First-principles data

Formula, Space group, System, Theory, Remark, Energy of formation [eV/atom]
SnGeSe4, "P2/m, monoclinic", "atomically thin sheet, 1-layer", DFT (LDA), doubtful: it includes the strain energy of another functional's geometry, -0.17